First-principles data

| Formula | Symmetry | System | Functional | Remark | Formation energy relative to that of off-center C on Al's site [eV] |
|---|---|---|---|---|---|
| AlHf | Cmcm, No. 63 | C–vacancy complex (C_i–v_Al), in a hole beside the vacant site | PBEsol | not checked against measurements | -0.26 |